{"compound": "Hf2ZrTiO8", "space_group": "I-42m", "method": "DFT (LDA)", "calculated smallest direct gap [eV]": 3.503}
{"compound": "Mg2Hf2Pd", "space_group": "I4/mmm, no. 139", "method": "PET-OMAD-S (machine-learned potential)", "elastic constant C44 [GPa]": 57.78, "Poisson's ratio (Hill average)": 0.296, "longitudinal speed of sound in a polycrystal [km/s]": 3.627, "transverse speed of sound in a polycrystal [km/s]": 1.953, "elastic Debye temperature [K]": 240.0}
{"compound": "Pt4AgTiCu4", "space_group": "Pmmm", "system": "-4.5% biaxial strain in the (100) plane, other dimensions held", "method": "DFT (r2SCAN)", "lowest optical phonon at the zone centre (negative if imaginary) [cm⁻¹]": 51.51}
{"compound": "ordered Mg0.75Zn0.25Se", "space_group": "I-42m, no. 121", "method": "DFT (r2SCAN)", "volume [Å³/atom]": 25.4}
{"compound": "SnSi2", "space_group": "I-4m2, no. 119", "method": "PET-OMAD-S (machine-learned potential)", "elastic constant C44 [GPa]": 42.13, "Poisson's ratio (Hill average)": 0.283, "Vickers hardness (empirical estimate) [GPa]": 5.083, "longitudinal speed of sound in a polycrystal [km/s]": 5.290, "transverse speed of sound in a polycrystal [km/s]": 2.911, "elastic Debye temperature [K]": 333.2}
{"compound": "HfGe3S2Se6", "space_group": "Pm", "method": "BEEF-vdW", "volume [Å³/atom]": 26.0}
{"compound": "VW3", "space_group": "P4/mmm, no. 123", "method": "PBEsol+DMFT", "largest lasting moment of a d shell in the paramagnet [μB]": 0.069, "largest instantaneous moment of a d shell [μB]": 1.782, "mass enhancement of the quasiparticles": 1.070}
{"compound": "EuGe2-type barium silicide", "system": "biaxial ε∥ = +0.75%, (0001) plane", "method": "DFT (r2SCAN)", "density of states within about 0.2 eV of the Fermi level [states/eV per atom]": 0.295, "mean Fermi velocity [10⁵ m/s]": 5.677, "Drude plasma energy (mean over directions) [eV]": 3.423, "Drude plasma energy (in the basal plane) [eV]": 3.668, "Drude plasma energy (along c) [eV]": 2.870, "resistivity times mean free path, ρλ (mean over directions) [10⁻¹⁶ Ω m²]": 28.02}
{"compound": "Cd3Mg2STe4", "space_group": "R3m, no. 160", "method": "hybrid DFT (HSE06)", "formation energy [eV/atom]": -0.80}
{"compound": "Ti2Ir", "space_group": "I4/mmm", "method": "DFT (r2SCAN)", "remark": "without LO-TO splitting", "highest zone-center phonon [cm-1]": 367}
{"compound": "ordered In0.25Al0.75Te", "space_group": "P63mc, no. 186", "method": "DFT (LDA)", "electron effective mass [m_e]": 0.34}
{"compound": "RbK2ScCl6", "space_group": "R-3, no. 148", "method": "r²SCAN+D3(BJ)", "remark": "without LO-TO splitting", "highest zone-center phonon [cm-1]": 289}
{"compound": "rubidium chloride", "space_group": "P63/mmc, no. 194", "method": "DFT (r2SCAN)", "bulk modulus [GPa]": 16, "expt.": "RbCl (Fm-3m): bulk modulus = 16.2 GPa (304 K)"}
{"compound": "ScZrTi2P2", "space_group": "I4mm, no. 107", "method": "DFT-PBEsol", "remark": "without LO-TO splitting", "highest zone-center phonon [cm-1]": 362}
{"compound": "Nb2W", "space_group": "I4/mmm, no. 139", "method": "PET-OMAD-S (machine-learned potential)", "elastic constant C44 [GPa]": 46.85, "Poisson's ratio (Hill average)": 0.371, "longitudinal speed of sound in a polycrystal [km/s]": 4.589, "transverse speed of sound in a polycrystal [km/s]": 2.075, "elastic Debye temperature [K]": 271.5}
{"compound": "ordered In0.25Al0.75P", "space_group": "Pmm2, no. 25", "method": "AFQMC", "cohesive energy [eV/atom]": 4.089}